hexagonal SrAgP in P6_3/mmc, no. 194, element: Sr | PBEsol, harmonic | one-dimensional root mean square displacement of strontium atoms at 298 K (PBEsol): 0.097 Å